Relaxed structures from a DFT study of these cases:
- a 2-atom Sn cluster on Si(111), with one CH3 on each top Si atom
- a single Sn adatom on Si(111), with one CH3 on each top Si atom
- a 3-atom Sn cluster on Si(111), with one CH3 on each top Si atom
- a 4-atom Sn cluster on Si(111), with one CH3 on each top Si atom
- a 5-atom Sn cluster on Si(111), with one CH3 on each top Si atom
- a 6-atom Sn cluster on Si(111), with one CH3 on each top Si atom

They can include metastable forms and reference structures, such as a clean host or a free molecule. Learned potentials proposed many of the starting structures, and made any amorphous part.

A slab (C9H36Si54Sn3), relaxed in r2SCAN+rVV10 with the first 27 atoms held:
102
Lattice="11.531 0 0 -5.7655 9.9861 0 0 0 29.4" pbc="T T F"
H 1.919 1.111 2
H 5.762 1.111 2
H 9.606 1.111 2
H -0.003 4.44 2
H 3.841 4.44 2
H 7.684 4.44 2
H -1.925 7.769 2
H 1.919 7.769 2
H 5.762 7.769 2
Si 1.919 1.111 3.496
Si 5.762 1.111 3.496
Si 9.606 1.111 3.496
Si -0.003 4.44 3.496
Si 3.841 4.44 3.496
Si 7.684 4.44 3.496
Si -1.925 7.769 3.496
Si 1.919 7.769 3.496
Si 5.762 7.769 3.496
Si 3.841 0.002 4.28
Si 7.684 0.002 4.28
Si 11.528 0.002 4.28
Si 1.919 3.33 4.28
Si 5.762 3.33 4.28
Si 9.606 3.33 4.28
Si -0.003 6.659 4.28
Si 3.841 6.659 4.28
Si 7.684 6.659 4.28
Si 3.838 0.002 6.632
Si 7.681 0.003 6.633
Si 11.525 0.003 6.633
Si 1.915 3.331 6.632
Si 5.76 3.332 6.633
Si 9.603 3.332 6.633
Si -0.007 6.661 6.632
Si 3.838 6.662 6.632
Si 7.684 6.661 6.632
Si -0.008 2.223 7.424
Si 3.835 2.222 7.42
Si 7.679 2.223 7.425
Si -1.929 5.552 7.425
Si 1.913 5.553 7.419
Si 5.76 5.553 7.419
Si -3.852 8.881 7.425
Si -0.008 8.881 7.425
Si 3.836 8.882 7.425
Si -0.008 2.224 9.777
Si 3.835 2.222 9.771
Si 7.68 2.226 9.778
Si -1.93 5.555 9.779
Si 1.91 5.558 9.77
Si 5.764 5.559 9.77
Si -3.851 8.884 9.779
Si -0.008 8.883 9.778
Si 3.836 8.884 9.778
Si 3.836 4.449 10.542
Si 1.911 1.117 10.575
Si 5.755 1.117 10.571
Si 9.599 1.117 10.575
Si -0.009 4.444 10.57
Si 7.677 4.445 10.574
Si -1.931 7.774 10.576
Si 1.912 7.775 10.573
Si 5.755 7.776 10.573
C 3.825 4.438 12.449
C 1.903 1.111 12.48
C 5.74 1.118 12.477
C 9.59 1.116 12.48
C -0.007 4.441 12.477
C 7.666 4.442 12.48
C -1.937 7.77 12.481
C 1.903 7.767 12.479
C 5.744 7.766 12.479
H 4.449 3.625 12.83
H 2.811 4.284 12.823
H 2.506 0.291 12.873
H 6.343 0.301 12.878
H 10.206 0.306 12.874
H 0.888 0.996 12.866
H 4.723 1.003 12.859
H 8.577 0.986 12.866
H 2.306 2.042 12.883
H 6.142 2.053 12.871
H 9.98 2.056 12.874
H 0.588 3.612 12.865
H 8.28 3.629 12.873
H -1.019 4.341 12.874
H 6.654 4.313 12.867
H 0.414 5.37 12.867
H 4.202 5.377 12.857
H 8.059 5.38 12.875
H 2.506 6.945 12.87
H -1.32 6.96 12.873
H 6.357 6.952 12.87
H -2.949 7.639 12.868
H 4.73 7.637 12.862
H 0.89 7.651 12.867
H -1.547 8.71 12.875
H 2.309 8.699 12.876
H 6.136 8.703 12.877
Sn 4.563 3.098 15.911
Sn 2.099 4.793 15.885
Sn 2.205 2.325 17.12

A slab (C9H36Si54Sn3), relaxed in r2SCAN+rVV10 with the first 27 atoms held:
102
Lattice="11.531 0 0 -5.7655 9.9861 0 0 0 29.4" pbc="T T F"
H 1.919 1.111 2
H 5.762 1.111 2
H 9.606 1.111 2
H -0.003 4.44 2
H 3.841 4.44 2
H 7.684 4.44 2
H -1.925 7.769 2
H 1.919 7.769 2
H 5.762 7.769 2
Si 1.919 1.111 3.496
Si 5.762 1.111 3.496
Si 9.606 1.111 3.496
Si -0.003 4.44 3.496
Si 3.841 4.44 3.496
Si 7.684 4.44 3.496
Si -1.925 7.769 3.496
Si 1.919 7.769 3.496
Si 5.762 7.769 3.496
Si 3.841 0.002 4.28
Si 7.684 0.002 4.28
Si 11.528 0.002 4.28
Si 1.919 3.33 4.28
Si 5.762 3.33 4.28
Si 9.606 3.33 4.28
Si -0.003 6.659 4.28
Si 3.841 6.659 4.28
Si 7.684 6.659 4.28
Si 3.837 0.003 6.632
Si 7.682 0.002 6.632
Si 11.525 0.003 6.633
Si 1.915 3.333 6.632
Si 5.76 3.333 6.632
Si 9.605 3.333 6.632
Si -0.006 6.658 6.632
Si 3.837 6.66 6.633
Si 7.681 6.66 6.633
Si -0.008 2.223 7.424
Si 3.835 2.224 7.42
Si 7.681 2.224 7.419
Si -1.93 5.552 7.425
Si 1.914 5.552 7.425
Si 5.757 5.552 7.424
Si -3.852 8.881 7.424
Si -0.008 8.878 7.419
Si 3.836 8.88 7.424
Si -0.008 2.227 9.777
Si 3.833 2.228 9.77
Si 7.685 2.228 9.769
Si -1.93 5.554 9.779
Si 1.914 5.553 9.779
Si 5.756 5.555 9.777
Si -3.852 8.883 9.777
Si -0.008 8.875 9.77
Si 3.836 8.883 9.777
Si 5.758 1.113 10.541
Si 1.912 1.117 10.57
Si 9.6 1.117 10.572
Si -0.01 4.445 10.575
Si 3.834 4.445 10.575
Si 7.675 4.446 10.569
Si -1.933 7.775 10.574
Si 1.913 7.774 10.573
Si 5.755 7.774 10.574
C 5.743 1.115 12.448
C 1.909 1.118 12.476
C 9.589 1.115 12.477
C -0.019 4.441 12.48
C 3.824 4.442 12.48
C 7.663 4.433 12.476
C -1.941 7.773 12.48
C 1.9 7.777 12.479
C 5.748 7.771 12.48
H 4.724 0.98 12.821
H 6.117 2.067 12.831
H 2.506 0.293 12.87
H 6.363 0.313 12.854
H 10.192 0.296 12.873
H 0.897 1.015 12.87
H 8.574 0.999 12.863
H 2.327 2.049 12.866
H 9.99 2.049 12.874
H 0.594 3.627 12.873
H 4.426 3.624 12.881
H 8.267 3.61 12.864
H -1.032 4.314 12.867
H 2.81 4.329 12.867
H 6.647 4.315 12.859
H 0.375 5.379 12.875
H 4.23 5.376 12.875
H 8.067 5.363 12.881
H -1.328 6.96 12.873
H 2.506 6.962 12.876
H 6.354 6.953 12.872
H -2.954 7.646 12.865
H 0.885 7.659 12.863
H 4.734 7.653 12.866
H -1.549 8.712 12.876
H 2.3 8.714 12.871
H 6.15 8.707 12.874
Sn 4.247 1.16 15.89
Sn 6.996 2.36 15.871
Sn 4.912 3.403 17.351

A slab (C9H36Si54Sn3, net moment 2 μB), relaxed in r2SCAN+rVV10 with the first 27 atoms held:
102
Lattice="11.531 0 0 -5.7655 9.9861 0 0 0 29.4" pbc="T T F"
H 1.919 1.111 2
H 5.762 1.111 2
H 9.606 1.111 2
H -0.003 4.44 2
H 3.841 4.44 2
H 7.684 4.44 2
H -1.925 7.769 2
H 1.919 7.769 2
H 5.762 7.769 2
Si 1.919 1.111 3.496
Si 5.762 1.111 3.496
Si 9.606 1.111 3.496
Si -0.003 4.44 3.496
Si 3.841 4.44 3.496
Si 7.684 4.44 3.496
Si -1.925 7.769 3.496
Si 1.919 7.769 3.496
Si 5.762 7.769 3.496
Si 3.841 0.002 4.28
Si 7.684 0.002 4.28
Si 11.528 0.002 4.28
Si 1.919 3.33 4.28
Si 5.762 3.33 4.28
Si 9.606 3.33 4.28
Si -0.003 6.659 4.28
Si 3.841 6.659 4.28
Si 7.684 6.659 4.28
Si 3.839 0.001 6.628
Si 7.684 0.001 6.628
Si 11.527 0.002 6.629
Si 1.917 3.331 6.628
Si 5.762 3.331 6.627
Si 9.606 3.331 6.628
Si -0.004 6.659 6.626
Si 3.839 6.66 6.628
Si 7.684 6.66 6.628
Si -0.004 2.221 7.415
Si 3.839 2.221 7.409
Si 7.684 2.22 7.409
Si -1.925 5.55 7.411
Si 1.917 5.55 7.411
Si 5.762 5.551 7.409
Si -3.848 8.879 7.415
Si -0.004 8.877 7.411
Si 3.84 8.879 7.415
Si -0.004 2.22 9.765
Si 3.838 2.219 9.756
Si 7.686 2.22 9.756
Si -1.924 5.552 9.76
Si 1.915 5.551 9.76
Si 5.761 5.551 9.756
Si -3.848 8.879 9.764
Si -0.003 8.876 9.76
Si 3.84 8.879 9.765
Si 5.763 1.11 10.54
Si 3.838 4.44 10.539
Si 7.684 4.441 10.54
Si 1.919 1.112 10.555
Si 9.604 1.112 10.555
Si -0.004 4.44 10.553
Si -1.925 7.769 10.554
Si 1.918 7.769 10.554
Si 5.762 7.768 10.553
C 5.757 1.117 12.446
C 3.843 4.444 12.444
C 7.677 4.435 12.445
C 1.925 1.117 12.462
C 9.598 1.115 12.462
C -0.007 4.442 12.459
C -1.926 7.771 12.46
C 1.915 7.772 12.46
C 5.763 7.763 12.46
H 5.146 0.304 12.842
H 6.767 1.005 12.847
H 9.184 2.048 12.85
H 5.353 2.058 12.826
H 3.238 3.627 12.845
H 7.068 3.613 12.826
H 4.857 4.324 12.829
H 8.687 4.319 12.845
H -0.395 5.386 12.847
H 3.443 5.381 12.837
H 7.264 5.364 12.843
H 5.13 6.963 12.85
H 1.497 8.703 12.848
H 1.329 0.294 12.859
H 8.995 0.293 12.853
H 2.94 1.013 12.85
H 10.61 1.008 12.858
H 1.513 2.049 12.852
H -0.631 3.637 12.85
H 1.002 4.307 12.852
H -2.527 6.947 12.852
H 1.318 6.947 12.853
H 6.77 7.614 12.851
H -0.913 7.663 12.853
H 2.928 7.67 12.855
H -2.34 8.702 12.85
H 5.386 8.709 12.853
Sn 4.732 2.072 16.132
Sn 5.114 4.88 16.105
Sn 7.355 3.144 16.157

A slab (C9H36Si54Sn3, net moment 2 μB), relaxed in r2SCAN+rVV10 with the first 27 atoms held:
102
Lattice="11.531 0 0 -5.7655 9.9861 0 0 0 29.4" pbc="T T F"
H 1.919 1.111 2
H 5.762 1.111 2
H 9.606 1.111 2
H -0.003 4.44 2
H 3.841 4.44 2
H 7.684 4.44 2
H -1.925 7.769 2
H 1.919 7.769 2
H 5.762 7.769 2
Si 1.919 1.111 3.496
Si 5.762 1.111 3.496
Si 9.606 1.111 3.496
Si -0.003 4.44 3.496
Si 3.841 4.44 3.496
Si 7.684 4.44 3.496
Si -1.925 7.769 3.496
Si 1.919 7.769 3.496
Si 5.762 7.769 3.496
Si 3.841 0.002 4.28
Si 7.684 0.002 4.28
Si 11.528 0.002 4.28
Si 1.919 3.33 4.28
Si 5.762 3.33 4.28
Si 9.606 3.33 4.28
Si -0.003 6.659 4.28
Si 3.841 6.659 4.28
Si 7.684 6.659 4.28
Si 3.839 0.002 6.628
Si 7.683 0.003 6.628
Si 11.528 0.003 6.628
Si 1.917 3.331 6.627
Si 5.761 3.332 6.628
Si 9.605 3.332 6.628
Si -0.004 6.659 6.628
Si 3.84 6.659 6.628
Si 7.683 6.66 6.629
Si -0.004 2.222 7.412
Si 3.838 2.222 7.411
Si 7.683 2.223 7.41
Si 1.918 5.549 7.411
Si -1.926 5.551 7.415
Si 5.762 5.55 7.415
Si -3.848 8.879 7.415
Si -0.005 8.878 7.409
Si 3.841 8.879 7.41
Si -0.003 2.223 9.761
Si 3.836 2.223 9.76
Si 7.682 2.224 9.757
Si 1.918 5.547 9.759
Si -1.926 5.551 9.765
Si 5.761 5.55 9.765
Si -3.848 8.879 9.765
Si -0.005 8.877 9.756
Si 3.842 8.88 9.757
Si 5.759 1.112 10.538
Si 9.604 1.114 10.543
Si 1.919 7.768 10.537
Si 1.916 1.112 10.554
Si -0.004 4.441 10.554
Si 3.84 4.44 10.553
Si 7.683 4.44 10.555
Si -1.925 7.77 10.555
Si 5.761 7.77 10.555
C 5.763 1.115 12.444
C 9.599 1.113 12.449
C 1.917 7.772 12.442
C 1.914 1.117 12.46
C -0.002 4.444 12.46
C 3.838 4.441 12.46
C 7.684 4.439 12.461
C -1.922 7.778 12.462
C 5.754 7.773 12.462
H 5.166 0.292 12.844
H 8.97 0.307 12.834
H 6.778 1.005 12.83
H 10.606 0.973 12.846
H 5.353 2.048 12.836
H 1.513 2.055 12.847
H 9.211 2.054 12.844
H -0.421 5.374 12.849
H 1.292 6.969 12.837
H 2.925 7.64 12.841
H -2.317 8.719 12.848
H 1.532 8.719 12.826
H 5.334 8.703 12.85
H 1.301 0.303 12.854
H 2.925 0.996 12.854
H -0.597 3.618 12.854
H 3.226 3.627 12.852
H 7.076 3.622 12.855
H 1.012 4.345 12.852
H 4.849 4.319 12.852
H 8.697 4.321 12.852
H 3.439 5.378 12.85
H 7.282 5.375 12.853
H 5.158 6.947 12.853
H -2.536 6.968 12.859
H -0.91 7.655 12.853
H 6.766 7.672 12.858
Sn 6.774 1.263 16.211
Sn 1.074 8.412 16.185
Sn 3.493 9.888 16.172

A slab (C9H36Si54Sn3, net moment 2 μB), relaxed in r2SCAN+rVV10 with the first 27 atoms held:
102
Lattice="11.531 0 0 -5.7655 9.9861 0 0 0 29.4" pbc="T T F"
H 1.919 1.111 2
H 5.762 1.111 2
H 9.606 1.111 2
H -0.003 4.44 2
H 3.841 4.44 2
H 7.684 4.44 2
H -1.925 7.769 2
H 1.919 7.769 2
H 5.762 7.769 2
Si 1.919 1.111 3.496
Si 5.762 1.111 3.496
Si 9.606 1.111 3.496
Si -0.003 4.44 3.496
Si 3.841 4.44 3.496
Si 7.684 4.44 3.496
Si -1.925 7.769 3.496
Si 1.919 7.769 3.496
Si 5.762 7.769 3.496
Si 3.841 0.002 4.28
Si 7.684 0.002 4.28
Si 11.528 0.002 4.28
Si 1.919 3.33 4.28
Si 5.762 3.33 4.28
Si 9.606 3.33 4.28
Si -0.003 6.659 4.28
Si 3.841 6.659 4.28
Si 7.684 6.659 4.28
Si 3.84 0.002 6.629
Si 7.684 0.001 6.628
Si 11.528 0.001 6.628
Si 1.919 3.33 6.628
Si 5.761 3.33 6.628
Si 9.606 3.33 6.628
Si -0.002 6.66 6.628
Si 3.84 6.659 6.627
Si 7.684 6.66 6.628
Si -0.003 2.22 7.41
Si 3.84 2.22 7.414
Si 7.684 2.22 7.409
Si 1.919 5.55 7.412
Si -1.925 5.55 7.409
Si 5.762 5.55 7.41
Si -3.847 8.879 7.413
Si -0.003 8.878 7.413
Si 3.84 8.878 7.412
Si -0.001 2.22 9.758
Si 3.84 2.22 9.764
Si 7.683 2.219 9.757
Si -1.924 5.551 9.757
Si 1.921 5.551 9.761
Si 5.759 5.552 9.759
Si -3.847 8.879 9.763
Si -0.003 8.878 9.763
Si 3.84 8.877 9.761
Si 9.607 1.111 10.545
Si -0.001 4.44 10.542
Si 7.683 4.441 10.537
Si 1.918 1.111 10.555
Si 5.763 1.111 10.553
Si 3.841 4.439 10.553
Si -1.925 7.768 10.552
Si 1.918 7.769 10.554
Si 5.762 7.769 10.553
C -0.013 4.436 12.447
C 7.688 4.437 12.443
C 1.912 1.114 12.461
C 5.763 1.112 12.459
C 9.598 1.11 12.451
C 3.842 4.441 12.459
C -1.929 7.764 12.458
C 1.915 7.766 12.46
C 5.76 7.769 12.459
H 0.897 1.007 12.85
H 8.58 0.998 12.831
H 10.003 2.043 12.848
H 8.31 3.623 12.822
H -1.028 4.292 12.823
H 6.682 4.306 12.846
H 0.361 5.381 12.847
H 4.251 5.374 12.849
H 8.09 5.373 12.838
H -2.941 7.645 12.849
H 0.902 7.649 12.849
H 4.748 7.646 12.848
H 6.159 8.706 12.85
H 2.511 0.292 12.856
H 6.373 0.297 12.853
H 10.197 0.29 12.852
H 4.751 0.992 12.851
H 2.323 2.047 12.852
H 6.165 2.048 12.851
H 0.606 3.632 12.85
H 4.446 3.62 12.851
H 2.83 4.328 12.851
H -1.322 6.946 12.851
H 2.52 6.946 12.851
H 6.371 6.954 12.851
H -1.526 8.699 12.854
H 2.32 8.699 12.855
Sn 8.304 2.453 15.911
Sn -1.794 4.91 15.907
Sn -0.709 2.633 17.185

A slab (C9H36Si54Sn3, net moment 2 μB), relaxed in r2SCAN+rVV10 with the first 27 atoms held:
102
Lattice="11.531 0 0 -5.7655 9.9861 0 0 0 29.4" pbc="T T F"
H 1.919 1.111 2
H 5.762 1.111 2
H 9.606 1.111 2
H -0.003 4.44 2
H 3.841 4.44 2
H 7.684 4.44 2
H -1.925 7.769 2
H 1.919 7.769 2
H 5.762 7.769 2
Si 1.919 1.111 3.496
Si 5.762 1.111 3.496
Si 9.606 1.111 3.496
Si -0.003 4.44 3.496
Si 3.841 4.44 3.496
Si 7.684 4.44 3.496
Si -1.925 7.769 3.496
Si 1.919 7.769 3.496
Si 5.762 7.769 3.496
Si 3.841 0.002 4.28
Si 7.684 0.002 4.28
Si 11.528 0.002 4.28
Si 1.919 3.33 4.28
Si 5.762 3.33 4.28
Si 9.606 3.33 4.28
Si -0.003 6.659 4.28
Si 3.841 6.659 4.28
Si 7.684 6.659 4.28
Si 3.841 0.001 6.628
Si 7.684 0.002 6.629
Si 11.527 0.001 6.628
Si 1.919 3.33 6.628
Si 5.763 3.33 6.628
Si 9.605 3.33 6.628
Si -0.003 6.66 6.628
Si 3.841 6.66 6.628
Si 7.685 6.659 6.627
Si -0.004 2.22 7.41
Si 3.841 2.22 7.409
Si 7.684 2.22 7.415
Si -1.925 5.55 7.412
Si 5.764 5.55 7.411
Si 1.919 5.55 7.41
Si -3.847 8.877 7.41
Si -0.003 8.878 7.415
Si 3.84 8.878 7.414
Si -0.004 2.22 9.758
Si 3.843 2.221 9.757
Si 7.685 2.22 9.766
Si -1.926 5.55 9.762
Si 1.918 5.552 9.758
Si 5.766 5.551 9.759
Si -3.846 8.875 9.758
Si -0.003 8.879 9.766
Si 3.84 8.879 9.765
Si 1.919 1.109 10.538
Si -0.003 4.439 10.544
Si 3.842 4.442 10.538
Si 5.761 1.112 10.555
Si 9.607 1.111 10.555
Si 7.684 4.44 10.554
Si -1.925 7.769 10.553
Si 1.919 7.768 10.555
Si 5.763 7.769 10.552
C 1.916 1.11 12.443
C 3.846 4.438 12.444
C 5.756 1.117 12.462
C 9.614 1.113 12.462
C 0.005 4.442 12.45
C 7.689 4.442 12.46
C -1.926 7.772 12.46
C 1.919 7.763 12.461
C 5.766 7.767 12.459
H 2.522 0.295 12.842
H 0.9 0.993 12.827
H 4.74 1.014 12.849
H 2.313 2.048 12.835
H 0.625 3.631 12.839
H 4.461 3.621 12.827
H 8.291 3.619 12.849
H 2.836 4.305 12.836
H 0.405 5.382 12.836
H 4.242 5.373 12.842
H 2.526 6.943 12.85
H 6.364 6.941 12.848
H -2.939 7.664 12.85
H 4.752 7.659 12.849
H -1.514 8.705 12.85
H 6.352 0.293 12.858
H 10.212 0.286 12.851
H 8.601 1.008 12.856
H 6.17 2.049 12.853
H 10.033 2.042 12.853
H -1.003 4.316 12.851
H 6.677 4.332 12.854
H 8.102 5.374 12.85
H -1.325 6.95 12.853
H 0.907 7.646 12.852
H 2.325 8.697 12.856
H 6.18 8.697 12.852
Sn 1.173 1.897 16.146
Sn 3.769 3.029 16.114
Sn 1.48 4.711 16.131

A slab (C9H36Si54Sn3, net moment 1.9 μB), relaxed in PBEsol with the first 27 atoms held:
102
Lattice="11.531 0 0 -5.7655 9.9861 0 0 0 29.4" pbc="T T F"
H 1.919 1.111 2
H 5.762 1.111 2
H 9.606 1.111 2
H -0.003 4.44 2
H 3.841 4.44 2
H 7.684 4.44 2
H -1.925 7.769 2
H 1.919 7.769 2
H 5.762 7.769 2
Si 1.919 1.111 3.496
Si 5.762 1.111 3.496
Si 9.606 1.111 3.496
Si -0.003 4.44 3.496
Si 3.841 4.44 3.496
Si 7.684 4.44 3.496
Si -1.925 7.769 3.496
Si 1.919 7.769 3.496
Si 5.762 7.769 3.496
Si 3.841 0.002 4.28
Si 7.684 0.002 4.28
Si 11.528 0.002 4.28
Si 1.919 3.33 4.28
Si 5.762 3.33 4.28
Si 9.606 3.33 4.28
Si -0.003 6.659 4.28
Si 3.841 6.659 4.28
Si 7.684 6.659 4.28
Si 3.841 0.001 6.625
Si 7.685 0.001 6.625
Si 11.528 0.001 6.626
Si 1.919 3.33 6.625
Si 5.763 3.33 6.625
Si 9.607 3.33 6.625
Si -0.002 6.659 6.624
Si 3.841 6.659 6.625
Si 7.685 6.66 6.625
Si -0.003 2.22 7.41
Si 3.84 2.22 7.407
Si 7.685 2.22 7.407
Si 1.919 5.549 7.407
Si 5.763 5.55 7.407
Si -1.924 5.55 7.406
Si -3.846 8.878 7.409
Si -0.002 8.877 7.407
Si 3.841 8.878 7.41
Si -0.003 2.22 9.758
Si 3.84 2.22 9.753
Si 7.685 2.221 9.754
Si 1.919 5.549 9.754
Si 5.763 5.55 9.753
Si -1.923 5.551 9.752
Si -3.847 8.878 9.757
Si -0.001 8.877 9.753
Si 3.841 8.878 9.758
Si 1.92 1.111 10.549
Si 5.763 1.11 10.541
Si 9.605 1.111 10.549
Si -0.003 4.44 10.544
Si 3.841 4.439 10.541
Si 7.687 4.442 10.539
Si -1.923 7.769 10.544
Si 1.92 7.767 10.546
Si 5.763 7.767 10.548
C 5.761 1.105 12.445
C -0.006 4.44 12.449
C 3.842 4.437 12.445
C 7.691 4.438 12.443
C -1.922 7.767 12.449
C 1.92 7.76 12.45
C 1.919 1.113 12.454
C 9.605 1.106 12.454
C 5.769 7.764 12.453
H 1.271 0.314 12.847
H 5.097 0.317 12.836
H 8.951 0.31 12.845
H 6.772 0.922 12.844
H 10.62 0.935 12.846
H 1.551 2.074 12.846
H 5.414 2.071 12.846
H -0.651 3.639 12.842
H 3.183 3.648 12.842
H 7.032 3.647 12.836
H 1.009 4.282 12.845
H 4.855 4.253 12.841
H 8.706 4.26 12.834
H -0.378 5.398 12.843
H 3.492 5.403 12.843
H 7.336 5.4 12.846
H -2.58 6.976 12.841
H 1.261 6.968 12.839
H -0.908 7.59 12.841
H 2.934 7.581 12.843
H 6.788 7.618 12.842
H -2.275 8.732 12.845
H 1.566 8.723 12.849
H 5.389 8.719 12.849
H 2.935 0.953 12.851
H 9.244 2.067 12.854
H 5.135 6.956 12.851
Sn 4.854 1.975 16.241
Sn 7.411 3.15 16.199
Sn 5.075 4.779 16.223

A slab (C9H36Si54Sn3, net moment 1.9 μB), relaxed in rev-vdW-DF2 with the first 27 atoms held:
102
Lattice="11.531 0 0 -5.7655 9.9861 0 0 0 29.4" pbc="T T F"
H 1.919 1.111 2
H 5.762 1.111 2
H 9.606 1.111 2
H -0.003 4.44 2
H 3.841 4.44 2
H 7.684 4.44 2
H -1.925 7.769 2
H 1.919 7.769 2
H 5.762 7.769 2
Si 1.919 1.111 3.496
Si 5.762 1.111 3.496
Si 9.606 1.111 3.496
Si -0.003 4.44 3.496
Si 3.841 4.44 3.496
Si 7.684 4.44 3.496
Si -1.925 7.769 3.496
Si 1.919 7.769 3.496
Si 5.762 7.769 3.496
Si 3.841 0.002 4.28
Si 7.684 0.002 4.28
Si 11.528 0.002 4.28
Si 1.919 3.33 4.28
Si 5.762 3.33 4.28
Si 9.606 3.33 4.28
Si -0.003 6.659 4.28
Si 3.841 6.659 4.28
Si 7.684 6.659 4.28
Si 3.84 0.001 6.636
Si 7.684 0.001 6.636
Si 11.528 0.002 6.637
Si -1.924 3.331 6.636
Si 1.918 3.33 6.636
Si 5.762 3.33 6.636
Si -0.003 6.66 6.635
Si 3.84 6.66 6.636
Si 7.684 6.66 6.636
Si -0.003 2.22 7.432
Si 3.84 2.22 7.427
Si 7.685 2.22 7.426
Si -1.924 5.551 7.428
Si 1.917 5.55 7.428
Si 5.762 5.551 7.426
Si -3.847 8.879 7.432
Si -0.003 8.878 7.429
Si 3.841 8.878 7.432
Si -0.003 2.221 9.79
Si 3.839 2.219 9.782
Si 7.686 2.22 9.781
Si -1.923 5.552 9.785
Si 1.915 5.55 9.785
Si 5.761 5.552 9.781
Si -3.847 8.878 9.79
Si -0.003 8.877 9.786
Si 3.841 8.878 9.789
Si 1.919 1.111 10.586
Si 5.764 1.112 10.575
Si 9.605 1.111 10.585
Si -0.004 4.44 10.585
Si 3.839 4.44 10.571
Si 7.684 4.441 10.57
Si -1.925 7.769 10.585
Si 1.919 7.768 10.586
Si 5.762 7.768 10.585
C 1.921 1.114 12.503
C 5.764 1.115 12.49
C 9.603 1.11 12.502
C -0.006 4.441 12.501
C 3.839 4.439 12.485
C 7.681 4.439 12.485
C -1.925 7.768 12.502
C 1.918 7.768 12.502
C 5.763 7.763 12.501
H 1.316 0.287 12.9
H 5.143 0.3 12.888
H 8.995 0.283 12.896
H 2.941 1.005 12.899
H 6.781 0.989 12.889
H 10.622 0.998 12.899
H 9.19 2.049 12.898
H 1.507 2.054 12.897
H 5.371 2.064 12.885
H -0.629 3.624 12.893
H 3.224 3.62 12.885
H 7.063 3.617 12.876
H 1.012 4.309 12.895
H 4.858 4.311 12.88
H 8.699 4.315 12.883
H -0.403 5.388 12.893
H 3.44 5.384 12.883
H 7.275 5.378 12.886
H -2.532 6.941 12.896
H 1.313 6.939 12.896
H 5.134 6.951 12.894
H 6.781 7.622 12.893
H -0.906 7.657 12.898
H 2.937 7.659 12.898
H -2.339 8.707 12.897
H 1.502 8.706 12.897
H 5.376 8.713 12.896
Sn 4.764 2.037 16.208
Sn 7.399 3.144 16.226
Sn 5.118 4.877 16.207

A slab (C9H36Si54Sn3, net moment 1.9 μB), relaxed in PBEsol with the first 27 atoms held:
102
Lattice="11.531 0 0 -5.7655 9.9861 0 0 0 29.4" pbc="T T F"
H 1.919 1.111 2
H 5.762 1.111 2
H 9.606 1.111 2
H -0.003 4.44 2
H 3.841 4.44 2
H 7.684 4.44 2
H -1.925 7.769 2
H 1.919 7.769 2
H 5.762 7.769 2
Si 1.919 1.111 3.496
Si 5.762 1.111 3.496
Si 9.606 1.111 3.496
Si -0.003 4.44 3.496
Si 3.841 4.44 3.496
Si 7.684 4.44 3.496
Si -1.925 7.769 3.496
Si 1.919 7.769 3.496
Si 5.762 7.769 3.496
Si 3.841 0.002 4.28
Si 7.684 0.002 4.28
Si 11.528 0.002 4.28
Si 1.919 3.33 4.28
Si 5.762 3.33 4.28
Si 9.606 3.33 4.28
Si -0.003 6.659 4.28
Si 3.841 6.659 4.28
Si 7.684 6.659 4.28
Si 3.84 0.002 6.625
Si 7.683 0.002 6.625
Si 11.527 0.002 6.625
Si 1.918 3.33 6.625
Si 5.762 3.33 6.625
Si 9.606 3.33 6.625
Si -0.003 6.66 6.624
Si 3.84 6.659 6.624
Si 7.684 6.66 6.625
Si -0.003 2.22 7.406
Si 3.84 2.221 7.408
Si 7.683 2.22 7.406
Si 1.919 5.55 7.407
Si -1.925 5.55 7.406
Si 5.761 5.55 7.406
Si -3.847 8.879 7.408
Si -0.004 8.878 7.408
Si 3.84 8.878 7.407
Si -0.003 2.221 9.752
Si 3.841 2.22 9.755
Si 7.684 2.221 9.752
Si -1.925 5.551 9.751
Si 1.919 5.551 9.753
Si 5.761 5.551 9.752
Si -3.846 8.879 9.755
Si -0.004 8.879 9.755
Si 3.84 8.879 9.753
Si 1.918 1.112 10.544
Si 5.763 1.112 10.545
Si 9.606 1.112 10.541
Si -0.003 4.44 10.539
Si 3.841 4.44 10.543
Si 7.683 4.441 10.537
Si -1.925 7.768 10.545
Si 1.918 7.769 10.544
Si 5.762 7.769 10.543
C 1.913 1.115 12.449
C 5.763 1.111 12.45
C 9.598 1.11 12.446
C -0.011 4.439 12.443
C 3.843 4.441 12.448
C 7.689 4.438 12.441
C -1.929 7.766 12.45
C 1.916 7.766 12.448
C 5.761 7.769 12.447
H 2.551 0.309 12.846
H 6.409 0.312 12.845
H 10.235 0.305 12.847
H 0.895 0.967 12.84
H 4.747 0.952 12.844
H 8.577 0.958 12.833
H 2.291 2.072 12.841
H 6.134 2.07 12.847
H 4.485 3.637 12.841
H 8.345 3.641 12.83
H 0.645 3.651 12.847
H -1.028 4.255 12.83
H 2.826 4.288 12.842
H 6.678 4.268 12.844
H 0.332 5.407 12.842
H 4.219 5.399 12.84
H 8.058 5.397 12.842
H -1.287 6.964 12.848
H 2.559 6.963 12.841
H 6.409 6.971 12.842
H -2.946 7.607 12.841
H 0.898 7.609 12.839
H 4.744 7.606 12.839
H -1.559 8.725 12.846
H 2.288 8.724 12.845
H 6.127 8.731 12.841
H 9.97 2.066 12.85
Sn 8.34 2.435 15.975
Sn -1.757 4.891 15.97
Sn -0.691 2.624 17.265
